r2SCAN+rVV10 gives the ligand transfer F* + AlCl(CH3)2 → CH3* + AlFCl(CH3), which hands CH3 to a top Si atom (originally bonded to 3 N and 1 F) on β-Si3N4(0001) surface terminated with 6.0 F and 6.0 NH per nm² (A = 1.50 nm² per surface cell) (remark: not checked against measurements) an adsorption energy of the reactant in the initial state, negative when bound of -0.90 eV, an energy change of reaction, separated reactants to products after desorption of -0.22 eV, an energy change from the separated reactants to the products as adsorbed, desorption not included of -0.78 eV and a desorption energy of the volatile product of 0.56 eV.

harmonic transition-state theory on RPBE//rev-vdW-DF2 gives the reaction Ni(CH2CHCH2)(Cp)* + H* → Ni(Cp)* + CH3CHCH2* on Al-terminated Ni2Al3(10-11) (remark: only an estimate, as no saddle converged) a common logarithm of the rate constant of the forward reaction in s⁻¹ per site, at 200 °C and unit coverages of 0.8, a common logarithm of the rate constant of the forward reaction in s⁻¹ per site, at 300 °C and unit coverages of 2.9, a common logarithm of the rate constant of the forward reaction in s⁻¹ per site, at 400 °C and unit coverages of 4.3 and a log10 of the reverse rate coefficient in s⁻¹ per surface site at 300 °C, for unit coverages of the reacting species of -23.3.

r2SCAN+rVV10 predicts that one N2 molecule in amorphous Y2Si2O7 (at one cell's lowest site, centred 2.34 Å from the nearest atom of the undisturbed glass, closest contact N to O 2.45 Å, at rest) (remark: a learned potential made the glass) has a sum of the net Bader charges of the molecule's atoms of -0.08 e, a length of the intramolecular bond (r_intra) of 1.112 Å, a largest atomic displacement u_max (glass atoms only) of 0.31 Å and a distortion energy of the glass matrix of 0.27 eV.

rev-vdW-DF2 gives the decomposition of surface-bound N2H4 to surface-bound NH2NH and H on Mo(321) with 2.7 coadsorbed CH2CHCH2 per nm² (lateral cell area: 1.11 nm²) (remark: this method missed its lab check on clean surfaces' barriers) a reverse activation energy relative to the separately adsorbed products of 1.39 eV and a transition-state destabilisation relative to the clean surface, both energies referenced to the gas (positive = less stable) of 0.32 eV.